{"formula": "Y4Se3STe2", "sg": "C2", "xc": "DFT (LDA)", "remark": "doubtful: it includes the strain energy of another functional's geometry", "energy of mixing from Y2Se2Te and Y2S2Te in the Immm structure [meV/atom]": 3.752}